First-principles data

V6GeSi in Pm-3 was studied in r2SCAN meta-GGA, where its ΔHf equals -0.45 eV per atom.